CaSn3Te4 in Pm-3m by PET-MAD-S 1.6 (machine-learned potential) → incompressibility 40 GPa
HfNbV4 in R-3m by PET-MAD-S 1.6 (machine-learned potential) → incompressibility 128 GPa
WGeSi in Cm by PET-OMat-S (machine-learned potential) → incompressibility 189 GPa
PdNiAg2 in Pmmm by PBE → incompressibility 126 GPa
MoNi in P4/mmm by PBEsol → incompressibility 262 GPa
Re2CrMoO12 in I4/mmm by PBEsol → incompressibility 231 GPa
Ti3AlCrN5 in Cm by PET-OMat-S (machine-learned potential) → incompressibility 242 GPa
Co3CuAg2Sn2 in Pmm2 by PET-OMat-S (machine-learned potential) → incompressibility 110 GPa
Sn3SiC4 in P-43m by LDA → incompressibility 164 GPa
AlInGa2Zn2O8 in Pm by MACE-MPA-0 (machine-learned potential) → incompressibility 160 GPa
Sn8Sb4BrCl3 in R-3m by MACE-MPA-0 (machine-learned potential) → incompressibility 31 GPa
Hg4ZnSe5 in R3m by PET-OMat-S (machine-learned potential) → incompressibility 43 GPa
PdCoIr2Si8 in Cmmm by MACE-MPA-0 (machine-learned potential) → incompressibility 168 GPa
awaruite (FeNi3) by PET-OMat-S (machine-learned potential) → incompressibility 161 GPa
PdNiSi2 in Pmn21 by MACE-MPA-0 (machine-learned potential) → incompressibility 159 GPa
Ca2TeSe in P4/mmm by PET-MAD-S 1.6 (machine-learned potential) → incompressibility 44 GPa